First-principles data

We ran r2SCAN meta-GGA on hexagonal Ca₃As₂P [#189] (-1.5% [0001] uniaxial strain) and found that its total energy per atom referenced to zero strain is 1.782 meV per atom and its axial stress under uniaxial loading (tensile positive) is -1.508 GPa.